Calculated properties

When the (001) surface of Gd3RuO7 (Cmcm) (ending in half a plane of O over half a plane of GdRu, half a plane of O and Gd2O3, from the bulk band edges) is calculated with HSE, the E_vac − E_VBM is 6.2 eV. When the ordered AgAlTe₀.₅S₁.₅ (110) surface (C2) (outermost layer Te, subsurface Al, from the bulk band edges) is calculated with r²SCAN, the E_vac − E_VBM is 6.0 eV. When the (10-11) surface of alpha-Ga2O3 (R-3c) (ending in O over Ga, from the bulk band edges) is calculated with r²SCAN, the E_vac − E_VBM is 8.3 eV. When the AgF (10-10) surface (P6₃/mmc) (outermost layer half a plane of F, subsurface Ag, from the bulk band edges) is calculated with HSE, the E_vac − E_VBM is 7.2 eV. We ran r²SCAN on the K₃La(AsO₄)₂ (10-1) surface (P2₁) (outermost layer O, subsurface KO₂, from the bulk band edges) and found that its E_vac − E_VBM is 6.1 eV. When the ordered Mg₀.₅Zn₀.₅Se (110) surface (I-42d) (outermost layer MgZnSe₂, subsurface MgZnSe₂, from the bulk band edges) is calculated with HSE, the E_vac − E_VBM is 6.6 eV. When the SrTi(PO₄)₂ (100) surface (C2/c) (outermost layer half a plane of Sr, subsurface O, from the bulk band edges) is calculated with HSE, the E_vac − E_VBM is 5.7 eV. When the NaMo₆Cl₁₃ (001) surface (P-1) (outermost layer Cl, subsurface Na, from the bulk band edges) is calculated with HSE, the E_vac − E_VBM is 6.6 eV. When the C₇H₇KO₆S (100) surface (P-1) (outermost layer H₂O₂, subsurface 2 H, from the bulk band edges) is calculated with r²SCAN+rVV10, the E_vac − E_VBM is 6.9 eV. We ran r²SCAN+rVV10 on the CsHg₅Cl₁₁ (110) surface (C2/m) (outermost layer Cl, subsurface Hg (out of HgCl) and Cl, from the bulk band edges) and found that its E_vac − E_VBM is 7.6 eV. When the Ba₂Al₂S₅ (010) surface (C2/c) (outermost layer S, subsurface 2 S, from the bulk band edges) is calculated with r²SCAN+rVV10, the E_vac − E_VBM is 6.0 eV. We ran r²SCAN+U on the BaCaFeF₇ (001) surface (P2/c) (outermost layer 3 F, subsurface Ba, from the bulk band edges) and found that its E_vac − E_VBM is 7.4 eV. We ran r²SCAN on the BaMg₂Si₂O₇ (110) surface (C2/c) (outermost layer half a plane of O, subsurface O, from the bulk band edges) and found that its E_vac − E_VBM is 7.2 eV. We ran r²SCAN on the Ba₅ZrN₄F₂ (100) surface (Amm2) (outermost layer BaF₂, subsurface Ba₂N, from the bulk band edges) (remark: The ionisation energy lies outside the usual range, so it may be wrong) and found that its E_vac − E_VBM is 1.7 eV. When the stannite Cu₂CdGeTe₄ (110) surface (outermost layer Te, subsurface 2 Cu, from the bulk band edges) is calculated with r²SCAN+rVV10, the E_vac − E_VBM is 5.2 eV. When a (021) slab of montroydite (HgO) (outermost layer O, subsurface 2 Hg, from the bulk band edges) is calculated with HSE, the E_vac − E_VBM is 6.8 eV.